First-principles data

Within RPBE at r²SCAN's lattice, the vacancy–N complex (V_Sc–N_O) in cubic Sc2O3 (C1 geometry, q = -3) (remark: the defect has a further local mode, which wasn't calculated) is found to have a mean separation of the defect's nitrogen atom from 3 neighbouring scandium atoms of 2.085 angstrom.